Crystal  Symmetry  experiment  Theory  Result
Sr₂TaMoO₆  I4/m  -  r²SCAN+U shifted to the HSE06 gap  refractive index at long wavelengths 2.26; electronic permittivity 5.11; refractive index at 589 nm 2.42; birefringence at long wavelengths 0.057; birefringence at 589 nm 0.095; onset of direct absorption at 1 per μm 2.93 eV
C₂₃H₁₃NO₂  P2₁/m  -  r²SCAN+rVV10 shifted to the HSE06 gap  refractive index at long wavelengths 1.97; electronic permittivity 3.89; refractive index at 589 nm 2.14; birefringence at long wavelengths 0.495; birefringence at 589 nm 0.706; onset of direct absorption at 1 per μm 2.37 eV
Na₂GeO₂(OH)₂·5H₂O  P2₁  -  r²SCAN+rVV10 shifted to the HSE06 gap  refractive index at long wavelengths 1.51; electronic permittivity 2.28; refractive index at 589 nm 1.52; birefringence at long wavelengths 0.005; birefringence at 589 nm 0.005; Abbe number 66
AgRuF₅  C2/c  -  r²SCAN shifted to the HSE06 gap  refractive index at long wavelengths 1.84; electronic permittivity 3.39; refractive index at 589 nm 1.97; birefringence at long wavelengths 0.146; birefringence at 589 nm 0.191; onset of direct absorption at 1 per μm 2.38 eV
LiHgPaCl6  P-31c  -  r²SCAN+rVV10 shifted to the HSE06 gap  refractive index at long wavelengths 1.82; electronic permittivity 3.32; refractive index at 589 nm 1.99; birefringence at long wavelengths 0.046; birefringence at 589 nm 0.178; onset of direct absorption at 1 per μm 2.30 eV
C₉H₆O  P2₁2₁2₁  -  r²SCAN+rVV10 shifted to the HSE06 gap  refractive index at long wavelengths 1.91; electronic permittivity 3.65; refractive index at 589 nm 2.02; birefringence at long wavelengths 0.794; birefringence at 589 nm 0.982; onset of direct absorption at 1 per μm 3.42 eV
ZnNiSi2O6  C2/c  -  r²SCAN+U shifted to the HSE06 gap  refractive index at long wavelengths 1.73; electronic permittivity 2.99; refractive index at 589 nm 1.75; birefringence at long wavelengths 0.040; birefringence at 589 nm 0.041; Abbe number 58
gallium antimonide  P4₂/mnm  GaSb (F-43m): refractive index = 3.82 (at the band-gap energy); GaSb (zincblende, F-43m): electronic permittivity = 14.44 (4 K, infrared reflectivity)  r²SCAN+rVV10 shifted to the HSE06 gap  refractive index at long wavelengths 3.55; electronic permittivity 12.6; refractive index at 589 nm 4.21; birefringence at long wavelengths 0.154; birefringence at 589 nm 0.264; onset of direct absorption at 1 per μm 1.00 eV